Task: estimate the ωB97X-D3(BJ) result for gaseous Pt(OH)(acac) (name: (acetylacetonato)(hydroxo)platinum).
Answer: net Hirshfeld charge on the Pt atom 0.37 e, q_Hirshfeld(OH) -0.26 e and net Hirshfeld charge on the acetylacetonato ligand -0.10 e